Hf₂RhZn (space group P4/mmm), (1 1 0)-oriented surface, 4.6 Å thick / GGA-PBEsol / specific surface energy 1.9 J/m²
LaHfSbO₆ (space group P312), (112̄0)-oriented surface, 8.1 Å thick / GGA-PBEsol / specific surface energy 1.3 J/m²